Calculated properties

| compound | system | method | remark | result |
|---|---|---|---|---|
| α-cristobalite SiO2(101) with 4.9 single silanols per nm² | reaction O-SiH2(NHtBu)* + MeOH → O-SiH2(OMe)* + tBuNH2 (co-reactant's ligand exchange; following O-H* + SiH2(NHtBu)2 → O-SiH2(NHtBu)* + tBuNH2; the grafted Si is bonded to one O of the surface), 1.63 nm² cell | HSE06-D3(BJ)//r2SCAN+rVV10 with a ωB97M-V cluster correction | not checked against measurements | reactant adsorption energy (negative if bound) -0.82 eV; overall reaction energy ΔE (isolated reactants → isolated products) -0.13 eV |
| hydroxylated monoclinic HfO2(-111), with 2.3 terminal OH and 2.3 bridging OH per nm² | reaction O-H* + GaMe3 → O-GaMe2* + CH4 (first ligand exchange), 1.31 nm² cell | HSE06-D3(BJ)//r2SCAN+rVV10 | not checked against measurements; includes a rearrangement of the surface; other bonds change too | reactant adsorption energy (negative if bound) -1.35 eV |
| 2×1-reconstructed Si0.5Ge0.5(100) surface, one Cl per dimer atom | etch step (*Ge)(*Si)(*SiCl)GeCl + Cl(g) → (*Ge)(*SiCl)GeCl2 + *Si• (Cl• breaking the Ge-Si back bond, from the Ge side), at a site where one Ge atom starts bonded to Cl at 2.16, Si at 2.41, Si at 2.47, Ge at 2.44 Å, 1.22 nm² cell | HSE06-D3(BJ)//r2SCAN+rVV10 with a ωB97M-V cluster correction | not checked against measurements; one random arrangement of the alloy; without the halogen atom's spin-orbit coupling | adsorption energy before reaction (negative if bound) -0.20 eV |
| Si(100)-(2×1):H (one H per dimer atom) | reaction Si-H* + AlCl3 → Si-Cl* + AlHCl2 (ligand's swap with surface hydrogen), 1.18 nm² supercell | RPBE//r2SCAN+rVV10 | not checked against measurements | reactant adsorption energy (negative if bound) 0.13 eV; overall reaction energy ΔE (isolated reactants → isolated products) 0.61 eV; E(adsorbed products before desorption) − E(separated reactants) 0.76 eV; E_des of the gas-phase product -0.15 eV |
| otherwise hydrogen-terminated Ge(001) 2x1 surface | reaction AsCl3(g) → AsCl2* + Cl* (dissociative adsorption) at the two atoms of one dimer (bare Ge and bare Ge), 2.56 nm² surface cell | HSE06-D3(BJ)//r2SCAN+rVV10 | not checked against measurements | adsorption energy before reaction (negative if bound) -0.76 eV; reaction energy relative to the separated reactants -2.73 eV |
| LiF(100) slab | ligand transfer F* + TiBr4 → Br* + TiFBr3, which hands Br to a top Li atom (originally bonded to 5 F), 1.18 nm² surface cell | ωB97M-V//r2SCAN+rVV10 | not checked against measurements | adsorption energy before reaction (negative if bound) -0.49 eV; overall reaction energy, separated reactants to separated products 0.06 eV |
| amorphous Si3N4 with 4.3 F and 4.3 NH per nm² | etch step (*N)2(*NH)SiF + HF(g) → (*N)(*NH)SiF2 + *NH (HF breaking the Si-N back bond (to *N)), at the Si that starts bonded to F at 1.59, N at 1.69, N at 1.80 and N at 1.84 Å, whose 1.80 Å bond breaks, 1.16 nm² cell | RPBE//r2SCAN+rVV10 | not checked against measurements; one patch of a glass that a learned potential made; one site of one small amorphous model; the surface is metastable, as it has a lower form | reactant adsorption energy (negative if bound) -0.25 eV; energy change on forming the product from the separated reactants at the most favourable site identified -1.71 eV |
| AlN(10-10), with one NH2 on each top Al and one H on each top N | reaction N-AlMe(OiPr)* + NH2 → N-Al(NH2)(OiPr)* + Me (ligand's substitution by a radical; following N-H* + AlMe2(OiPr) → N-AlMe(OiPr)* + CH4; the grafted Al is bonded to one N and one NH2 of the surface), 0.93 nm² cell | RPBE//r2SCAN+rVV10 | not checked against measurements | adsorption energy before reaction (negative if bound) 0.02 eV; reaction energy ΔE, separated reactants → separated products -1.16 eV; energy of reaction from isolated reactants to adsorbed products, before any product desorbs -1.07 eV; desorption energy of the gas-phase product -0.09 eV |